| formula | symmetry | case | functional | median free path (heat carriers) [nm] | median speed (heat carriers) [km/s] | median lifetime (heat carriers) [ps] |
|---|---|---|---|---|---|---|
| OsPS | P2₁/c, #14 | for T = 300 K | r²SCAN | 190 | 3.6 | 48 |
| Al₂CrS₄ | I4̄, #82 | for T = 600 K | r²SCAN | 27 | 2.8 | 8.7 |
| braunite Mn₇O₁₂Si | - | for T = 600 K | r2SCAN+U | 18 | 3.8 | 5.0 |
| Rb3Rh2Br9 | P63/mmc | at 300 K | r2SCAN+rVV10 | 6.6 | 1.3 | 4.6 |
| CdSeO₄·H₂O | P2₁/c, #14 | for T = 300 K | r²SCAN | 17 | 1.8 | 8.5 |
| CrB-type VB | Cmcm | at 300 K | r²SCAN | 360 | 5.8 | 52 |
| AuRhS₂ | C2/c, #15 | for T = 300 K | r²SCAN | 43 | 2.3 | 20 |
| Ga₂Se₄Sr | Cccm, #66 | for T = 600 K | r2SCAN+rVV10 | 13 | 1.9 | 6.6 |
| claudetite (As2O3) | P21/c | at 300 K | r2SCAN+rVV10 | 12 | 1.8 | 6.3 |
| AsO2 | P-1 | at 600 K | r2SCAN+rVV10 | 16 | 2.4 | 6.1 |
| ErLiO₈W₂ | P2/c, #13 | for T = 300 K | r²SCAN | 4.0 | 1.9 | 2.3 |
| KZn4AsP2 | R-3m | at 300 K | r²SCAN | 6.6 | 2.2 | 2.9 |
| La2ZnSe4 | Fd-3m | at 300 K | r2SCAN+rVV10 | 16 | 1.7 | 8.7 |
| Mo₂O₈PrTl | P4/nnc, #126 | for T = 300 K | r²SCAN | 2.7 | 1.5 | 1.7 |
| AsBa₂BiZn | P2₁/m, #11 | for T = 300 K | r2SCAN+rVV10 | 19 | 1.4 | 13 |
| B₂MgMnO₅ | P1̄, #2 | for T = 300 K | r2SCAN+U | 27 | 3.6 | 5.5 |
| LiSi2B | P42/nmc | at 600 K | r²SCAN | 23 | 5.4 | 3.8 |
| MnS₄Zn₃ | P3m1, #156 | for T = 600 K | r²SCAN | 91 | 2.5 | 37 |
| BaLaAgO3 | P21/m | at 300 K | r²SCAN | 12 | 1.8 | 8.0 |
| AgF₄Pd | C2/m, #12 | for T = 300 K | r²SCAN | 4.4 | 2.2 | 2.1 |
| EuFMoO₄ | P2₁/c, #14 | for T = 300 K | r²SCAN | 24 | 2.4 | 8.4 |
| Bi2OSe2 | P4/nmm | at 300 K | r2SCAN+rVV10 | 5.3 | 1.7 | 3.4 |
| BBe₂F₂O₃Rb | R3̄c, #167 | for T = 300 K | r²SCAN | 4.8 | 3.7 | 1.2 |
| Ca₆HfO₈ | Fm3̄m, #225 | for T = 300 K | r²SCAN | 53 | 3.9 | 12 |